Compound  Symmetry  Method  Shear modulus [GPa]  Young's modulus [GPa]
BaGe2O5  Cmce  DFT-r2SCAN  63  159
KCa2Au4  I4/mmm, tetragonal  DFT-PBEsol  17  46
NaCd30MoTe24Se8  Cmm2, orthorhombic  r2SCAN+rVV10  13  34
MnCoPtAl  P4/nmm, tetragonal  DFT-r2SCAN  86  224
BaThCuZnSi2  P21/m, monoclinic  DFT-r2SCAN  45  112
CsAg4I5  P213  r2SCAN+rVV10  5  14
La2MgSi2  Immm  DFT-r2SCAN  41  101
Rh2Ti3Se7S  Cm  DFT-r2SCAN  38  94
Na7O3(OH)  Cmc21, orthorhombic  r2SCAN+rVV10  22  56
TiTaW3Hg  P4/nmm, tetragonal  DFT-r2SCAN  83  215
KYHgTe3  Cmcm, orthorhombic  r2SCAN+rVV10  12  32
Sr3MgCdAs2Se2  P63mc, hexagonal  r2SCAN+rVV10  33  81